Computed values

Compound  Symmetry  Method  net magnetic moment μ [μ_B/atom]
K₂SiAs₂  Ibam  DFT-r2SCAN  0.00